Calculated properties

Crystal	Space group	Case	Theory	Remark	Result
TaLuO4	P2/c	-	BLYP	-	formation energy -3.5 eV per atom
B1 TaC	-	-	vdW-DF-cx	-	density of states within about 0.2 eV of the Fermi level 0.312 states/eV per atom; mean Fermi velocity 9.646 10⁵ m/s
Zr2TiHfO8	C222	-	HSE06	-	calculated smallest direct gap 4.666 eV
GaS	-	sheet	PET-OMat-S (machine-learned potential)	without LO-TO splitting	highest zone-center phonon 345 cm⁻¹